DFT results

otherwise H-terminated Si(110), band of the scissor of SiH2 bonded to two Si (one mode per cell) at the reacting site after the step Si2H6(g) → Si2H5* + H* (at two bonded surface atoms (bare Si and bare Si)), slab model with a cell area of 1.3 nm² | r²SCAN+rVV10 (remark: not checked against measurements; this method's intensities are noisy on Si and Ge, and weak ones by twofold or more; the product may have lower forms) | infrared intensity (per cell, field normal to the surface): 5.5 km/mol